Simulation summary

DFT-PBEsol gives AlGaInN3 (#156) (+2.4% uniaxial strain along [11-20]) a mean electron effective mass of 0.14 m_e.
GFN1-xTB (tight binding) gives GeSi2N4 (#6) (-1% uniaxial strain along [010]) a volume of 11.7 Å³/atom.
DFT-PBEsol gives Ti2HfN3 (#139) a lattice constant a of 3.058 Å, a lattice constant c of 12.98 Å, a density of 8.648 g/cm³ and a mean distance to the nearest neighbour of 2.089 Å.
DFT-PBE gives InMn2NaTe4 (#121) (+4.5% uniaxial strain along [110]) a mean electron effective mass of 0.95 m_e.
DFT (r2SCAN) gives ordered LuTa0.5Nb0.5O4 (#3) a computed smallest direct gap of 4.137 eV.
DFT-PBE predicts that Sc2InGaSe6 (R3) has a computed smallest direct gap of 0.505 eV.
BLYP predicts that SnZrSr2O6 (#87) (remark: doubtful) has a hole mass (harmonic mean over directions) of 2.529 m_e and an energy relative to the Amm2 structure of -47.69 meV/atom.
PET-MAD-S 1.6 (machine-learned potential) gives Ti2NbSi2Ge (#10) (+4.5% biaxial strain in the (001) plane) an energy relative to the unstrained cell of 41.51 meV/atom and a mean in-plane stress, positive in tension of 9.370 GPa.